DFT results

* α-Al2O3 (R-3c, No. 167), Sc dopant on an Al site (Sc_Al), charge +1, spin 1/2, about C1 symmetry, nucleus: Sc with 6 O at 1.98 to 2.12 Å, part of the defect, 4.29 Å from the atom with the most spin: DD-PBE0 on HSE06 geometries Voronoi atomic spin population ρ 0.001 electrons
* In_P near the Al2O3/InP(001) interface with In termination of the InP, 4.7 Å into the InP from interface 2, the lower cation-terminated (001) face of InP against Al2O3, at a site bonded to 4 In: TASK (remark: one site in one model; shallow levels aren't counted; includes a wider rearrangement of the stack) lowest-energy charge state with the Fermi level at the InP valence band edge 3 e, thermodynamically stable charge state at EF = E_CBM in InP -2 e
* Ta(CH2)(CH3)2Cl2 + NH3 abstraction channel of the gas-phase Ta(CH3)3Cl2 + NH2 reaction: PW6B95-D3(BJ)//ωB97X-D3(BJ) (remark: the same calculation in ωB97M-V missed its lab check on transition metals' reaction enthalpies) H(products) − H(reactants) at 298 K -43.0 kJ/mol
* dissociation of adsorbed CH3N into CH2N* and H* on Al-terminated ZrAl3(110) (D0₂₃ structure): harmonic transition-state theory on RPBE//rev-vdW-DF2 log10 of the forward rate constant in s⁻¹ at 200 °C 1.7, log10 of the forward rate constant in s⁻¹ at 300 °C 3.7, log10 of the forward rate constant in s⁻¹ at 400 °C 5.1, log10 kb (s⁻¹ per site, unit coverages) at 300 °C 5.6
* Pca2₁ Hf0.75Zr0.25O2 with 12.5% Sc on cation sites, compensated by vacancies on 3.12% of O sites, σ = 0, Hf21Zr7Sc4O62 SQS (one configuration), monodomain, direction 1 = longest axis, direction 3 = +P defined from the fluorite structure: DFT-LDA (remark: not checked against measurements; the polar phase is strongly distorted) 31 component of the piezoelectric stress tensor e 0.56 C/m², 32 component of the piezoelectric stress tensor e -0.91 C/m², 15 component of the piezoelectric stress tensor e 0.40 C/m², 24 component of the piezoelectric stress tensor e 0.99 C/m²
* HfO2/SiO2 on Si0.5Ge0.5(001) pseudomorphically strained to Si, Hf atom (bonded to 6 O at 1.95 to 2.48 Å; 0.8 Å into the amorphous SiO2 from the SiO2/HfO2 interface nearest the channel's lower face) in a stack: PBEsol ΔSCF on HSE06 geometries (remark: atoms' shifts narrowly missed their lab check; one small model of the interface; the alloy is an ordered stand-in; a final state kept from drawing electrons into an empty level; the frozen core made Hf's shifts 21% too large in test molecules; includes this model's interface dipole) Hf 4f core-level shift with respect to the mean binding energy in the a-HfO2 interior 0.45 eV, Hf 4f XPS shift (initial-state part, referenced to the average peak position inside the amorphous HfO2 film) 0.23 eV, total minus initial-state Hf 4f core-level shift (both relative to the mean line inside the amorphous HfO2) 0.22 eV
* monolayer H-MoTe2 on a polar monolayer of CuGaP2Se6, √3×√3 on 1×1 cells, rotated by 30°, the polar layer strained to fit, the polar layer's dipole away from H-MoTe2, which lies on its side without the Cu: r2SCAN+rVV10 (remark: not checked against measurements; the polarity is only the starting one, as the polar layer doesn't keep both) VBM w.r.t. upper vacuum, at Γ (folded supercell zone) -5.083 eV, layer 1 contribution to the VBM (layers counted from the bottom) 0.00 %, layer 2 contribution to the VBM (layers counted from the bottom) 100 %, conduction band minimum relative to the vacuum above (at K in the supercell's folded zone) -4.201 eV, layer-projected weight of the conduction band minimum (CBM) on layer 1 from the bottom 96 %, layer-projected weight of the conduction band minimum (CBM) on layer 2 from the bottom 4 %
* hexagonal Ti (P63/mmc, No. 194), Cl_i diffusion: RPBE on rescaled r2SCAN geometries (remark: not checked against measurements) migration energy for three-dimensional diffusion excluding zero-point energy 1.45 eV, Em for 3D diffusion (incl. r2SCAN ZPE) 1.43 eV